Simulation summary

OFR2 run on oP10-iron tetraboride, +2% uniaxial strain along [010] finished: density of states within about 0.2 eV of the Fermi level = 0.350 states/eV per atom, energy relative to the unstrained cell = 5.708 meV/atom, uniaxial stress, positive in tension = 12.95 GPa
MACE-MPA-0 (machine-learned potential) run on NiTi2S4 in C2/m finished: shear modulus (Hill average) = 51.13 GPa, Young's modulus (Hill average) = 129.4 GPa, Poisson's ratio (Hill average) = 0.265, longitudinal speed of sound in a polycrystal = 6.213 km/s, transverse speed of sound in a polycrystal = 3.513 km/s, elastic Debye temperature = 459.9 K
PBEsol run on BaCu2S2 in I4/mmm, +1.8% shear strain between [001] and [100] finished: theoretical smallest direct gap = 0.374 eV; vs experiment: unstrained BaCu2S2 (α, Pnma): band gap = 2.3 eV
SOGGA run on MoTaSeTe3 in P3m1 finished: net magnetic moment = 0.0 μB/atom